Simulation summary

a free-standing (-101) film of 16 cation layers cut from monoclinic (P21/c) HfO2, bare by r2SCAN+rVV10 (remark: not checked against measurements) => mean nearest-neighbor cation–anion distance in cation layer 1 from the surface (two-face average) 2.064 angstrom, mean nearest-neighbor cation–anion distance in cation layer 2 from the surface (two-face average) 2.122 angstrom, mean nearest-neighbor cation–anion distance in cation layer 3 from the surface (two-face average) 2.130 angstrom, mean nearest-neighbor cation–anion distance in cation layer 4 from the surface (two-face average) 2.126 angstrom, mean nearest-neighbor cation–anion distance in cation layer 5 from the surface (two-face average) 2.125 angstrom, mean nearest-neighbor cation–anion distance in cation layer 6 from the surface (two-face average) 2.125 angstrom